First-principles data

Compound & Space group & Case & Functional & Remark & Result \\
\hline
Cd2ZnS2Se & Imm2 & - & DFT (PBEsol) & - & hole mass (harmonic mean over directions) 0.262 m_e \\
ZnGeF6 & P-31c & - & OFR2 & doubtful & hole mass (harmonic mean over directions) 4.723 m_e \\
C8H8ClNO6 & P-1 & pressurized to 6 GPa & DFT (LDA) & - & hole mass (harmonic mean over directions) 3.111 m_e \\
CsBiS2 & R3m & - & DFT (PBEsol) & - & hole mass (harmonic mean over directions) 1.380 m_e; shear modulus (Hill average) 20.80 GPa; Young's modulus (Hill average) 53.21 GPa; elastic constant C11 65.34 GPa; elastic constant C12 25.94 GPa \\